Simulation summary

A C–C defect pair (CO–CSi) in quartz (SiO2) in P3221 (ground-state configuration in each charge state) was studied in hybrid DFT (HSE06) (remark: depends on the cell's size; not checked against measurements), where its shift per unit pressure of the (+1/0) defect level measured from the valence band edge, E_T − E_V equals 100 meV/GPa and its pressure coefficient of the depth of the (+1/0) charge transition level below the conduction band edge equals 5 meV/GPa.